Relaxed structures from a DFT study of a neutral Si atom on Ge's site in clean Ge(001)-2×1, strained by −3.0% in its plane

They can include metastable forms and reference structures, such as a clean host or a free molecule. Learned potentials proposed many of the starting structures, and made any amorphous part.

A slab (Ge111H16Si), relaxed in r2SCAN+rVV10 with the first 32 atoms held:
128
Lattice="10.975 0 0 0 10.975 0 0 0 32.5" pbc="T T F"
H 3.304 0.56 6
H 8.791 0.56 6
H 4.928 2.184 6
H 10.415 2.184 6
H 0.56 3.304 6
H 6.047 3.304 6
H 2.184 4.928 6
H 7.671 4.928 6
H 3.304 6.047 6
H 8.791 6.047 6
H 4.928 7.671 6
H 10.415 7.671 6
H 0.56 8.791 6
H 6.047 8.791 6
H 2.184 10.415 6
H 7.671 10.415 6
Ge 4.116 1.372 7.026
Ge 9.603 1.372 7.026
Ge 1.372 4.116 7.026
Ge 6.859 4.116 7.026
Ge 4.116 6.859 7.026
Ge 9.603 6.859 7.026
Ge 1.372 9.603 7.026
Ge 6.859 9.603 7.026
Ge 0 0 8.47
Ge 5.487 0 8.47
Ge 2.744 2.744 8.47
Ge 8.231 2.744 8.47
Ge 0 5.487 8.47
Ge 5.487 5.487 8.47
Ge 2.744 8.231 8.47
Ge 8.231 8.231 8.47
Ge 1.372 1.372 9.904
Ge 6.859 1.372 9.91
Ge 4.116 4.116 9.91
Ge 9.603 4.116 9.904
Ge 1.372 6.859 9.91
Ge 6.859 6.86 9.904
Ge 4.115 9.603 9.904
Ge 9.603 9.603 9.91
Ge 2.743 0 11.342
Ge 0 2.745 11.342
Ge 8.23 5.487 11.342
Ge 5.487 8.232 11.342
Ge 8.231 0 11.355
Ge 5.488 2.744 11.355
Ge 2.744 5.487 11.355
Ge 0 8.231 11.354
Ge 4.111 1.367 12.79
Ge 9.608 1.377 12.79
Ge 1.368 4.11 12.792
Ge 6.864 4.12 12.793
Ge 4.121 6.864 12.791
Ge 9.598 6.854 12.79
Ge 1.377 9.607 12.792
Ge 6.855 9.598 12.792
Ge 0.004 0.005 14.234
Ge 2.733 2.731 14.235
Ge 8.244 2.755 14.236
Ge 5.491 5.493 14.235
Ge 10.97 5.483 14.233
Ge 2.756 8.243 14.235
Ge 8.22 8.218 14.235
Ge 5.483 10.971 14.233
Ge 1.37 1.365 15.7
Ge 6.861 1.377 15.655
Ge 4.11 4.113 15.656
Ge 9.611 4.118 15.701
Ge 1.373 6.864 15.654
Ge 6.857 6.853 15.701
Ge 4.123 9.606 15.7
Ge 9.598 9.601 15.654
Ge 8.226 -0.001 17.089
Ge 5.487 2.748 17.091
Ge 2.738 5.488 17.09
Ge 0 8.236 17.089
Ge 0.005 2.742 17.154
Ge 8.233 5.484 17.153
Ge 5.49 8.23 17.154
Ge 2.747 10.973 17.153
Ge 9.581 1.346 18.56
Ge 4.14 1.395 18.565
Ge 1.401 4.131 18.572
Ge 6.842 4.089 18.57
Ge 4.091 6.836 18.562
Ge 9.627 6.883 18.56
Ge 1.357 9.576 18.568
Ge 6.884 9.623 18.571
Ge 5.505 0.021 20.01
Ge 8.181 2.68 20.016
Ge 2.807 2.794 20.024
Ge 0.019 5.508 20.003
Ge 5.465 5.468 20.004
Ge 2.695 8.174 20.019
Ge 8.289 8.28 20.015
Ge 10.959 10.957 20.002
Ge 9.574 4.111 21.349
Ge 1.374 1.402 21.356
Ge 6.858 6.891 21.352
Ge 4.082 9.603 21.362
Ge 1.355 6.825 21.55
Ge 9.638 9.62 21.545
Ge 6.84 1.343 21.557
Ge 4.156 4.131 21.56
Ge 2.726 0.021 22.79
Ge 10.961 2.764 22.782
Ge 8.202 5.49 22.776
Ge 5.476 8.253 22.787
Ge 5.529 2.761 23.049
Ge 2.748 5.474 23.031
Ge 0.013 8.225 23.023
Ge 8.24 10.957 23.024
Ge 4.004 1.396 24.39
Ge 9.572 1.504 24.383
Ge 1.443 3.939 24.41
Si 7.048 4.073 24.358
Ge 9.477 6.869 24.377
Ge 4.1 6.979 24.394
Ge 6.94 9.427 24.41
Ge 1.538 9.536 24.409
Ge 0.707 0.67 25.217
Ge 10.295 4.758 25.199
Ge 6.215 6.122 25.179
Ge 4.832 10.257 25.212
Ge 8.578 3.117 26.01
Ge 2.396 2.331 26.064
Ge 7.875 7.796 26.055
Ge 3.155 8.586 26.063

A slab (Ge111H16Si), relaxed in r2SCAN+rVV10 with the first 32 atoms held:
128
Lattice="10.975 0 0 0 10.975 0 0 0 32.5" pbc="T T F"
H 3.304 0.56 6
H 8.791 0.56 6
H 4.928 2.184 6
H 10.415 2.184 6
H 0.56 3.304 6
H 6.047 3.304 6
H 2.184 4.928 6
H 7.671 4.928 6
H 3.304 6.047 6
H 8.791 6.047 6
H 4.928 7.671 6
H 10.415 7.671 6
H 0.56 8.791 6
H 6.047 8.791 6
H 2.184 10.415 6
H 7.671 10.415 6
Ge 4.116 1.372 7.026
Ge 9.603 1.372 7.026
Ge 1.372 4.116 7.026
Ge 6.859 4.116 7.026
Ge 4.116 6.859 7.026
Ge 9.603 6.859 7.026
Ge 1.372 9.603 7.026
Ge 6.859 9.603 7.026
Ge 0 0 8.47
Ge 5.487 0 8.47
Ge 2.744 2.744 8.47
Ge 8.231 2.744 8.47
Ge 0 5.487 8.47
Ge 5.487 5.487 8.47
Ge 2.744 8.231 8.47
Ge 8.231 8.231 8.47
Ge 1.372 1.372 9.904
Ge 6.86 1.372 9.91
Ge 4.116 4.116 9.91
Ge 9.603 4.115 9.904
Ge 1.372 6.859 9.911
Ge 6.859 6.859 9.904
Ge 4.115 9.603 9.904
Ge 9.604 9.603 9.91
Ge 2.743 0 11.342
Ge 0 2.744 11.342
Ge 8.231 5.488 11.342
Ge 5.488 8.231 11.342
Ge 8.232 0 11.354
Ge 5.488 2.745 11.354
Ge 2.744 5.488 11.355
Ge 0.001 8.231 11.355
Ge 4.111 1.368 12.79
Ge 9.609 1.377 12.791
Ge 1.367 4.11 12.791
Ge 6.865 4.122 12.792
Ge 4.121 6.864 12.792
Ge 9.598 6.854 12.79
Ge 1.377 9.608 12.793
Ge 6.855 9.598 12.79
Ge 0.006 0.007 14.236
Ge 2.735 2.734 14.234
Ge 8.243 2.755 14.234
Ge 5.494 5.494 14.236
Ge 10.968 5.48 14.232
Ge 2.755 8.242 14.236
Ge 8.222 8.221 14.234
Ge 5.482 10.969 14.231
Ge 1.372 1.37 15.701
Ge 6.861 1.374 15.651
Ge 4.112 4.114 15.657
Ge 9.607 4.118 15.702
Ge 1.373 6.86 15.652
Ge 6.858 6.859 15.702
Ge 4.121 9.608 15.7
Ge 9.601 9.6 15.655
Ge 8.229 0.001 17.086
Ge 5.487 2.742 17.088
Ge 2.742 5.49 17.09
Ge 0.002 8.23 17.089
Ge 2.746 -0.001 17.155
Ge 0.006 2.747 17.155
Ge 8.233 5.489 17.154
Ge 5.489 8.234 17.155
Ge 9.585 1.345 18.559
Ge 4.137 1.397 18.569
Ge 1.399 4.142 18.572
Ge 6.834 4.094 18.562
Ge 4.087 6.844 18.565
Ge 9.631 6.882 18.566
Ge 1.357 9.572 18.566
Ge 6.885 9.628 18.568
Ge 5.505 0.02 20.015
Ge 8.193 2.701 19.998
Ge 2.79 2.791 20.021
Ge 0.033 5.52 20.016
Ge 5.45 5.462 20
Ge 2.694 8.181 20.028
Ge 8.28 8.276 20.011
Ge 10.952 10.939 20
Ge 6.859 6.869 21.342
Ge 1.371 1.377 21.352
Ge 9.593 4.104 21.35
Ge 4.099 9.591 21.378
Ge 6.852 1.369 21.535
Ge 4.121 4.147 21.56
Ge 1.361 6.846 21.576
Ge 9.639 9.602 21.551
Ge 2.752 0.029 22.796
Ge 0.048 2.792 22.773
Ge 8.28 5.548 22.76
Ge 5.5 8.232 22.795
Ge 5.511 2.763 23.016
Ge 8.222 10.961 22.996
Ge 2.725 5.468 23.068
Ge 10.964 8.219 23.066
Si 6.933 4.205 24.298
Ge 3.991 1.446 24.409
Ge 9.645 1.417 24.372
Ge 1.304 4.036 24.449
Ge 9.532 6.796 24.445
Ge 4.071 7.005 24.412
Ge 6.926 9.455 24.41
Ge 1.533 9.563 24.408
Ge 0.806 0.728 25.249
Ge 9.032 3.594 25.225
Ge 6.217 6.259 25.216
Ge 4.819 10.301 25.209
Ge 10.704 5.22 26.003
Ge 2.407 2.465 26.056
Ge 7.939 7.865 26.051
Ge 3.149 8.63 26.062
